DFT results

When an O vacancy holding two H (charge +1; as two H on metals; the missing O was bonded to 1 Ga and 3 Zn; nearest metals Zn at 1.8 Å, Zn at 1.9 Å, Zn at 2.6 Å, Ga at 3.1 Å and In at 3.4 Å) in amorphous InGaZnO$_4$ (a-InGaZnO$_4$) is calculated with HSE06 on r2SCAN geometries (remark: not checked against measurements; a learned potential made the glass; the structure isn't a minimum in HSE06; this form is never the stable one in HSE06), the standard deviation of the full EPR spectrum due to In, Ga and H hyperfine splittings is 18.1 mT, the root-mean-square width of the entire electron spin resonance spectrum arising from indium, gallium and hydrogen hyperfine interactions (neglecting the nucleus that broadens it most) is 10.6 mT and the spin PR (fraction of the ~170-atom supercell) is 0.045.